DFT results

chalcopyrite CuGaS2 (I-42d), Pt substituting for Ga, 1 in 8; GGA-PBEsol (remark: doubtful: the moment doesn't fit the electron count, so bands are partly filled on this k-mesh); calculated widest gap near the Fermi level 0.252 eV; calculated gap between filled and empty levels 0.000 eV [expt.: undoped CuGaS2 (chalcopyrite, I-42d): band gap 2.5 eV (298 K)]
AgHg₂BSe₄ (I4̄), substitutional Mg on the Ag site (Mg(Ag)), 1 in 4; PBEsol+D3(BJ) (remark: doubtful: it includes the strain energy of another functional's geometry); substitution energy -1.64 eV
MgIrZn (C2/m), neutral Ir-on-Mg antisite, 36-atom cell, from the pure elements; PET-OMAD-S (machine-learned potential); formation energy 2.10 eV
Sr₂NH (R3̄m); HSE06; calculated band gap 2.72 eV
CrMn₂Ni (110) surface (Fm3̄m), 4.0 Å film; GGA-PBEsol (remark: doubtful); density of states within about 0.2 eV of the Fermi level 0.884 states/eV per atom; spin polarisation near the Fermi level -22.87 %; largest spin moment on one atom 3.125 μB
ScAuIn (101̄0) surface (P6₃/mmc), 4.1 Å film; r2SCAN+D3(BJ)-ATM; work function 3.17 eV
BaIr₂B₂ (I4/mmm), substitutional Cl on the B site (Cl(B)), 1 in 10; GGA-PBEsol; substitution energy 0.09 eV
Tl₂ZrBr₆ (R3̄), substitutional Cd on the Tl site (Cd(Tl)), 1 in 8; HLE17; calculated widest gap near the Fermi level 2.062 eV; calculated gap between filled and empty levels 0.616 eV